DFT results

crystal; space group; functional; result
Co5Ni2Ga; Amm2; DFT (r2SCAN); "Co 3d PDOS per atom integrated over occupied states 7.7; occupied Co 3d band center relative to the Fermi level -2.78 eV; Ni 3d PDOS per atom integrated over occupied states 8.9; occupied Ni 3d band center relative to the Fermi level -2.18 eV; Ga 4s PDOS per atom integrated over occupied states 1.3; occupied Ga 4s band center relative to the Fermi level -8.03 eV"
manganese(III) arsenate (MnAsO4); Pnc2; r2SCAN+U; total magnetic moment per atom 0.00 μB/atom
LuMn2Ge2; I4/mmm; DFT (r2SCAN); "Drude plasma energy ħΩ_p 2.47 eV; vF,rms 2.49 ×10⁵ m/s; ρλ 22.6 ×10⁻¹⁶ Ω m²; minimum plasma frequency 2.24 eV; max. plasma freq. 2.58 eV; product of bulk resistivity and mean free path (ρ0λ) along the optimal axis 21.1 ×10⁻¹⁶ Ω m²"
Ir2NbZrSr; I-4m2; DFT (r2SCAN); "magnitude of CQ(Zr) 54.0 MHz; highest nuclear quadrupole resonance frequency of zirconium 16.2 MHz; EFG tensor eigenvalue Vzz for Nb 9.14 ×10²¹ V/m²; Nb-site field-gradient asymmetry parameter 0.00; magnitude of CQ(Nb) 70.7 MHz; highest nuclear quadrupole resonance frequency of niobium 11.8 MHz"